When a neutral Nb vacancy in Na2TaNbO6 (R-3) (40-atom cell, from the pure elements) is calculated with DFT (PBE), the defect formation energy is 17.32 eV. We ran PBE+rVV10L on the V_{O}⁰ defect (next to 2 Sn) in tetragonal Ba₂ZrSnO₆ (No. 123) (30-atom cell, chemical potentials of the pure elements) (remark: doubtful: it includes the strain energy of another functional's geometry) and found that its defect formation energy is 4.44 eV. We ran r²SCAN+D3(BJ) on an ultrathin sheet of rhombohedral Hf₃SSe₅ (No. 146) (1-layer slab) and found that its ionization energy is 6.01 eV. When the Zr_{In} defect in rhombohedral ordered Sc₀.₅In₀.₅N (No. 166) (+1.6% (0001) biaxial strain ({111} of the parent cubic lattice), 1 out of 7 replaced) is calculated with DFT (PBEsol), the substitution energy is -3.47 eV. We ran DFT (PBE) on the V_{Ge}⁰ defect in trigonal GeSiCSn (No. 156) (36 atoms/cell) and found that its mean outward shift of the defect site's first shell of neighbours is -0.326 Å and its largest shift of a host atom is 0.369 Å. When an ultrathin sheet of monoclinic Zr₂SnPtS₈ (No. 12) (1-layer slab) is calculated with optB88-vdW, the cleavage energy is 0.43 J/m2. When the As_{S} defect in spinel CuTi₂S₄ (doped with 6.25% arsenic) is calculated with DFT (PBE) (remark: doubtful), the density of states within about 0.4 eV of the Fermi level is 0.441 states/eV per atom. We ran mBJ on the Bi_{Si} defect (site 1 of 2) in tetragonal ZrSi₅N₈ (No. 82) (1/10 substitution) and found that its largest spin moment on one atom is 0.221 μB.